At the HSE06 ΔSCF on r²SCAN+rVV10 geometries level, a C atom (in C3NiO3; bonded to O and Ni; one of 3 alike) of the adsorbed product of the step Ni(CO)4 → Ni(CO)3* + CO on α-cristobalite SiO2(101) with 4.9 single silanols per nm² (coverage 0.61 per nm²) (remark: its lab check passed, but had no case like this; the product may have lower forms; less sure, as electrons probably drifted into a level that the hole pulls down) shows an E$_{B}$(C 1s) (adsorbate-free surface E$_{vac}$ = 0, calibrated to one experimental line) of 293.31 eV.
According to r²SCAN ΔSCF on r²SCAN+rVV10 geometries, a C atom (in C4H12HfN2; bonded to 3 H and N; one of 4 alike) of the adsorbed product of the step O-H* + O-Hf(NMe2)3* → (O)2Hf(NMe2)2* + HNMe2 (earlier: Hf(NMe2)4 binds at O-H and loses NMe2 as HNMe2) on OH-terminated m-ZrO$_{2}$(-111) (4.5 bridging OH nm⁻²) (adsorbed at a surface density of 0.75 × 10¹⁴ per cm²) (remark: its lab check passed, but had no case like this; the product may have lower forms) has an E$_{B}$(C 1s) (adsorbate-free surface E$_{vac}$ = 0, calibrated to one experimental line) of 290.06 eV.
According to r²SCAN ΔSCF on r²SCAN+rVV10 geometries, a C atom (in a molecule with no bond to the surface; bonded to 2 C and Si) of intact adsorbed SiPh(OMe)3 on β-Si$_{3}$N$_{4}$(0001) surface with 6.0 NH$_{2}$ and 6.0 NH groups per nm² (adsorbed at a surface density of 0.67 × 10¹⁴ per cm²) (remark: its lab check passed, but had no case like this; less sure, as electrons probably drifted into a level that the hole pulls down) has an E$_{B}$(C 1s) (adsorbate-free surface E$_{vac}$ = 0, calibrated to one experimental line) of 288.88 eV.
According to PBEsol ΔSCF on r²SCAN+rVV10 geometries, a C atom (in C8H25N4Sn; bonded to 3 H and N; one of 8 alike) of reacted Sn(NMe2)4 (turned into C8H25N4Sn (with H from the slab, on Hf and O)) on OH-terminated m-HfO$_{2}$(001) (7.6 bridging OH nm⁻²) (adsorbed at a surface density of 0.95 × 10¹⁴ per cm²) (remark: its lab check passed, but had no case like this; other products may be lower) has an E$_{B}$(C 1s) (adsorbate-free surface E$_{vac}$ = 0, calibrated to one experimental line) of 290.86 eV.